DFT results

r²SCAN gives As replacing Si at the Σ11 (113)[1-10] STGB in fluorite-structure CoSi2 (one solute atom per 0.94 nm²) (remark: not checked against measurements; the host has moments that may be an artifact; the fracture surfaces are metastable) a Δ(2γ_int) per solute atom in the Rice-Wang model, solute at its most stable site on either fracture surface (negative = embrittling) of -1.56 eV, a change in ideal work of separation per area, solute in its most stable free-surface site on either side of -0.27 J/m^2 and a fracture-surface segregation energy, lowest over the sites of both surfaces, relative to substitutional solute in bulk CoSi2 (negative = attractive) of -1.70 eV.
transition-state theory with Eckart tunneling on CCSD(T)//ωB97X-D3(BJ) gives the gas-phase abstraction SiH2Cl2 + CH3 → SiHCl2 + CH4 (remark: this method's rates of abstraction were about tenfold off measurements) a log10 of the high-pressure-limit rate constant (cm³ molecule⁻¹ s⁻¹) at 100 °C of -16.7, a log10 of the high-pressure-limit rate constant (cm³ molecule⁻¹ s⁻¹) at 200 °C of -15.8, a log10 of the high-pressure-limit rate constant (cm³ molecule⁻¹ s⁻¹) at 300 °C of -15.2 and a log10 of the high-pressure-limit rate constant (cm³ molecule⁻¹ s⁻¹) at 400 °C of -14.7.
r2SCAN+rVV10 on rescaled rev-vdW-DF2 geometries gives Ge substituting for one Cu atom at a depth of 3.5 Å in Al-terminated θ-CuAl2(001) (remark: the same calculation in rev-vdW-DF2 missed its lab check on pure metals) a Ge_Cu defect formation energy with chemical potentials from solid Ge and solid Cu of 1.44 eV.
HSE gives B on C's site next to B on C's site in 4H-SiC in P63mc (4H polytype, charge -1, spin 1/2, on the quasi-cubic site of C and the quasi-cubic site of C, about Cs symmetry, nucleus: Si with 4 C at 1.88 to 1.89 Å, 4.78 Å from the atom with the most spin, mean of 2 alike) a Voronoi atomic spin population ρ of 0.008 electrons, a PAW-sphere p spin population of the atom of 0.004 electrons and a d-orbital spin population in the atom's PAW sphere of 0.002 electrons.
r2SCAN+rVV10//rev-vdW-DF2 predicts that the Mo(CO)4* fragmentation step giving Mo(CO)3* + CO* on an Mo(321) slab (remark: this method puts whole depositions too far uphill) has a reaction energy with each species adsorbed separately of -0.65 eV.
HSE06-D3(BJ)//r2SCAN+rVV10 predicts that the etch step (*Si)3Si• + CHF3(g) → (*Si)3SiF + CHF2(g) (the dangling bond taking F from CHF3) on (111)-oriented silicon in which every top surface atom carries one H atom (1.15 nm² cell) (remark: its k-points omit Γ, so the gap may be too wide) has a theoretical electronic band gap of the thin slab prior to the step, with surface states included of 1.50 eV, an energy of the highest occupied state of the initial slab, referenced to vacuum of -5.30 eV, a LUMO level of the slab before the etch step (E_vac = 0) of -3.79 eV, a theoretical band gap of the thin slab at the transition state, including surface states of 0.91 eV, a theoretical band gap Eg of the thin slab after reaction (surface states included, any gas-phase product removed) of 1.84 eV and a slab HOMO energy vs. vacuum after reaction, with any gas-phase product removed of -5.50 eV.
r²SCAN gives interstitial C at the Σ5 (210)[001] symmetric tilt grain boundary in fluorite NiSi2 (one solute atom per 1.30 nm²) (remark: not checked against measurements; the cut leaves faces that lie above the crystal's plain ones) a ΔW_sep per solute atom (Rice-Wang), as-cleaved solute site, negative for embrittlement of 0.63 eV, a work of separation with solute minus that without, per area (solute not moved to another surface site after cleavage) of 0.08 J/m^2 and a segregation energy to the free surface from an interstitial site in bulk NiSi2, solute left where cleavage leaves it (negative if bound) of -2.27 eV.
transition-state theory on rev-vdW-DF2//r2SCAN+rVV10 predicts that the etch step *CuF + *F → CuF2(g) (the Cu is an adatom, and takes F from the terrace) on Cu(100) with its terrace covered by 3.9 F per nm² (1.01 nm² cell) (remark: not checked against measurements; a higher saddle may lie on the way; the products lie above the transition state) has a log10(k/s⁻¹) for barrier crossing at 25 °C of 10.1, a log10(k/s⁻¹) for barrier crossing at 250 °C of 11.3 and a log10(k/s⁻¹) for barrier crossing at 600 °C of 11.9.
r2SCAN with HSE06 band edges + a polaron self-interaction correction gives Na incorporated on the Hf sublattice (Na_Hf) in polar orthorhombic HfO2 in #29 (remark: a charge may not be stable) a ZPL energy for electron capture by the -2 charge state of 4.60 eV, a lattice relaxation energy for electron capture by the -2 charge state of 1.29 eV, an average vibrational quantum for electron capture by a centre of charge -2 of 53 meV, a lower limit on the Huang–Rhys factor for electron capture by a center of charge -2 of 24.3, a configuration-coordinate crossing-point barrier for electron capture by the -2 charge state of 2.14 eV and an emission FWHM at 300 K for electron capture in charge state -2 of 0.70 eV.
PBEsol + Boltzmann transport with a constant mean free path gives Lu5Si3 in P63/mcm (r2SCAN structure) (remark: the same calculation in r2SCAN missed its lab check) a low-field ordinary Hall constant at 295 K for a field applied along the a direction (positive if hole-like) of -4.30 ×10⁻¹⁰ m³/C, an initial slope dρ_H/dB of the ordinary Hall resistivity at 295 K for B ∥ c (negative if electron-like) of -28.0 ×10⁻¹⁰ m³/C and an orientation-averaged normal Hall coefficient at 295 K (low field, negative for n-type conduction) of -12.2 ×10⁻¹⁰ m³/C.
HSE06 on r2SCAN+rVV10 geometries gives polar orthorhombic (Pca21) HfO2 with Al on 6.25% of the cation sites, compensating vacancies on 1.56% of the O sites and uncompensated vacancies on 1.56% of the O sites (stress-free, one quasi-random Hf30Al2O62 cell) (remark: not checked against measurements) a theoretical bandgap energy (counting any defect levels) of 2.41 eV.
r²SCAN predicts that an O atom (bonded to 1 In and 3 Zn; 2.65 Å from the defect) at an O vacancy holding one H (charge +1; as H on metal; the missing O was bonded to 1 In and 3 Zn; nearest metals Zn at 1.9 Å, Zn at 2.0 Å, In at 2.0 Å, Zn at 2.8 Å and Zn at 3.3 Å) in amorphous form of InGaZnO4 (remark: not checked against measurements; a learned potential made the glass; includes a lasting rearrangement of the glass; without the cell's charged background, about 0.2 eV higher per unit of positive charge; with the core hole its sign may differ) has an initial-state O 1s core-level binding energy shift relative to the O average in the defect-free film of 0.03 eV and a defect-induced initial-state shift in the O 1s binding energy of the same atom of 0.01 eV.
HSE06-D3(BJ)//r2SCAN+rVV10 predicts that the reaction [C5H7O2]* + WF6 → F* + [C5H7O2]WF5 at a full inhibitor layer of acetylacetone (enol) (bound by Hacac + NH2* → C5H7O2* + NH3; 3.4 per nm²), less one molecule per cell, on amorphous Si3N4 with 4.3 NH2 and 4.3 NH per nm² (1.16 nm² cell) (remark: not checked against measurements; its edge-sharing tetrahedra may be unusually reactive; one patch of a glass that a learned potential made; the slab has a lower form) has a final-state energy with products adsorbed, relative to reactants at infinite separation of 0.09 eV and an overall energy change of reaction from isolated reactants to isolated products of -0.03 eV.
rev-vdW-DF2//r2SCAN+rVV10 predicts that pyrrole adsorbed on methylated amorphous SiO2 with 2.8 Si-CH3/nm² and 1.4 OH/nm² (model of SiOCH) (1.45 nm² cell) (remark: not checked against measurements; one patch of a glass that a learned potential made; the slab may have a lower form) has a molecular adsorption energy (negative if bound) of -0.64 eV.
transition-state theory with Eckart tunneling on CCSD(T)//ωB97X-D3(BJ) gives the exchange reaction Ti(CH3)Cl3(g) + Si2H6(g) → TiHCl3(g) + CH3SiH2SiH3(g) (remark: not checked against measurements; its basis overbinds saddles with such heavy atoms, so the barrier is probably too low) a log10 of the high-pressure-limit rate constant (cm³ molecule⁻¹ s⁻¹) at 100 °C of -31.4, a log10 of the high-pressure-limit rate constant (cm³ molecule⁻¹ s⁻¹) at 200 °C of -28.0, a log10 of the high-pressure-limit rate constant (cm³ molecule⁻¹ s⁻¹) at 300 °C of -25.8 and a log10 of the high-pressure-limit rate constant (cm³ molecule⁻¹ s⁻¹) at 400 °C of -24.2.
r²SCAN gives an O atom (bonded to 3 In and 1 Zn; 3.20 Å from the defect) at interstitial H (charge -1; as a hydroxyl; nearest metals In at 2.4 Å, In at 2.4 Å, In at 2.5 Å, In at 2.9 Å and Ga at 3.0 Å) in amorphous In-Ga-Zn-O (In:Ga:Zn = 4:1:1) (remark: not checked against measurements; a learned potential made the glass; metals trap two of the electrons, and in HSE06 such forms are almost never as stable as charge +1; includes a lasting rearrangement of the glass; without the cell's charged background, about 0.2 eV higher per unit of positive charge; with the core hole its sign may differ) an initial-state O 1s core-level binding energy shift relative to the O average in the defect-free film of 0.45 eV and a defect-induced initial-state shift in the O 1s binding energy of the same atom of 0.06 eV.
r2SCAN+rVV10 predicts that a short-circuited Ru(0001)/Hf0.5Zr0.5O2(111)/Ru(0001) capacitor with a polar Pca2_1 film (6 cation planes thick, ordered alloy, hcp Ru strained to fit the film, abrupt single-domain model, polarization counted from cubic fluorite, with 1/4 O removed for each outermost cation at its top interface, polarized toward the top interface, at the interface that the polarization points toward) (remark: not checked against measurements) has a N_contacts/A for Hf(film)–Ru(electrode) of 17.7 per nm², a length of the shortest contact between hafnium in the film and ruthenium in the electrode of 2.87 Å and an average Hf(film)–Ru(electrode) contact distance of 3.31 Å.
rev-vdW-DF2 gives a V_Mo substitution paired with a neighbouring Te vacancy in unsupported monolayer 2H-MoTe2 (remark: its spin or shape changed in this method; such values missed their lab check) a (−/2−) thermodynamic transition level above the valence band edge of 1.25 eV, a (−/2−) thermodynamic transition level below the conduction band edge of -0.14 eV and a (-1/-2) transition level referenced to vacuum of -3.83 eV.
ωB97X-D3(BJ) predicts that gaseous NiCp(allyl)⁺ (doublet, rearranged, cation of: (allyl)(cyclopentadienyl)nickel) has a Hirshfeld charge of the nickel atom of 0.31 e and a Hirshfeld spin density on Ni of 0.94.
r²SCAN gives interstitial Pt in monoclinic ZrO2 in P21/c (remark: this charge state isn't settled) a shortest Pt–O separation, defect charge +4 of 1.96 Å.
r²SCAN predicts that the Si vacancy on the Si termination of C49-phase ZrSi2(130) (ideal cut, lowest-energy termination) (remark: this method missed its lab check on pure metals' adatoms; this ideal face wouldn't be stable in equilibrium) has a migration energy along [001] of 0.17 eV.
CCSD(T) with measured sublimation enthalpies predicts that the reaction Ru(CH2CHCH2)2(cod)(g) + 3/2 CH3OH(g) → Ru(s) + 14/3 CH3CHCH2(g) + 3/2 CO(g) (cod: 1,5-cyclooctadiene) has an enthalpy change of the reaction at 298 K of 0.20 eV.
HSE06 ΔSCF on r2SCAN+rVV10 geometries predicts that a Si atom (in ClH2Si; bonded to 2 H and Cl, and to N of the surface) of reacted SiH2Cl2 (split into ClH2Si (on Al and N) and Cl (on Al)) on bare AlN(10-10) (coverage 1.08 per nm²) (remark: its lab check passed, but had no case like this; other products may be lower) has a Si 2p3/2 core-level binding energy (CLBE, from the surface's pre-adsorption vacuum level, aligned to one measured peak) of 106.85 eV.
a collision-limit estimate on ωB97M-V//PBE0-D3(BJ) predicts that the gas-phase reaction HfCl2(OH)2 → HfCl(OH)2 + Cl (remark: not checked against measurements) has a log10(k∞,max/s⁻¹) at 200 °C of -40.0, a log10(k∞,max/s⁻¹) at 300 °C of -30.2 and a log10(k∞,max/s⁻¹) at 400 °C of -23.2.